First-principles data

DFT-HSE06 predicts that a sheet of GaTe (+2.4% biaxial strain in its plane) has a theoretical minimum direct band gap of 1.869 eV.
DFT-PBEsol gives monoclinic WMoGe$_{2}$Si$_{2}$ [C2/m] (-0.75% biaxial strain in the (010) plane) a volume per atom of 14.0 Å3/atom.
DFT-PBEsol gives rhombohedral VNb$_{3}$N$_{4}$ [R-3m] a volume per atom of 10.0 Å3/atom.
WC predicts that zinc-blende CdTe [F-43m] (+3.6% uniaxial strain along [001], other dimensions held) (remark: doubtful: it includes the strain energy of another functional's geometry) has a strain energy E$_{s}$ of 4.034 meV/atom.
DFT (LDA) gives Li2Ga2SSe3 [P3m1] (remark: doubtful: it includes the strain energy of another functional's geometry) an E$_{f}$ of -0.63 eV/atom.
PET-OMat-S (machine-learned potential) predicts that multilayer Ti$_{3}$C$_{2}$ MXene (at 4 GPa) has a volume per atom of 12.0 Å3/atom.
PBE+U gives monoclinic Ho$_{2}$CoPtO$_{6}$ [P2$_{1}$/c] a unit cell dimension a of 5.298 Å, a unit-cell edge length b of 5.752 Å, a c of 9.318 Å and a β angle of the conventional unit cell of 124.6 deg.
PET-OMAD-S (machine-learned potential) gives β-Sn$_{3}$N$_{4}$ a volume per atom of 16.6 Å3/atom.